Computed values

* Si_Ta in a-Ru₃₇Ta₃₇N₂₆, mean across local environments, one per site: PBEsol on r²SCAN geometries (remark: not checked against measurements; a learned potential made the glass; only 2 sites gave a value; sites were chosen for an easy hop of the host's atom) ΔE‡ for the hop into a neighboring Ta vacancy 0.71 eV
* Mo_Ta in a-TaN, mean across local environments, one per site: RPBE on r²SCAN geometries (remark: not checked against measurements; a learned potential made the glass; other atoms move most in some hops; some hops don't start from their lowest state; the electronic state varies in some hops; sites were chosen for an easy hop of the host's atom) ΔE‡ for the hop into a neighboring Ta vacancy 1.04 eV
* La_Ta in a-TaN, mean across local environments, one per site: RPBE on r²SCAN geometries (remark: not checked against measurements; a learned potential made the glass; other atoms move most in some hops; some hops don't start from their lowest state; sites were chosen for an easy hop of the host's atom) ΔE‡ for the hop into a neighboring Ta vacancy 0.12 eV
* Cu_Ta in a-TaB₂, mean across local environments, one per site: r2SCAN (remark: not checked against measurements; a learned potential made the glass; some hops end in hardly any well; sites were chosen for an easy hop of the host's atom) ΔE‡ for the hop into a neighboring Ta vacancy 0.25 eV
* Ir_Ta in a-Ta₅₀N₃₂O₁₈, mean across local environments, one per site: RPBE on r²SCAN geometries (remark: not checked against measurements; a learned potential made the glass; some hops end in hardly any well; other atoms move most in some hops; sites were chosen for an easy hop of the host's atom) ΔE‡ for the hop into a neighboring Ta vacancy 2.85 eV
* Mg_Ta in a-TaC, mean across local environments, one per site: RPBE on r²SCAN geometries (remark: not checked against measurements; a learned potential made the glass; other atoms move most in some hops; some hops don't start from their lowest state; only 2 sites gave a value; sites were chosen for an easy hop of the host's atom) ΔE‡ for the hop into a neighboring Ta vacancy 0.76 eV, Ea(vacancy hop) − Ea(Ta self-hop), from barrier difference minus vacancy binding -0.75 eV
* Rh on Ta's site in amorphous Ta50N32O18, mean over sites: RPBE on r²SCAN geometries (remark: not checked against measurements; a learned potential made the glass; some hops end in hardly any well; sites were chosen for an easy hop of the host's atom) ΔE‡ for the hop into a neighboring Ta vacancy 2.16 eV
* Rh_Ta in a-Ta₄N₅, mean across local environments, one per site: r2SCAN (remark: not checked against measurements; a learned potential made the glass; sites were chosen for an easy hop of the host's atom) ΔE‡ for the hop into a neighboring Ta vacancy 0.96 eV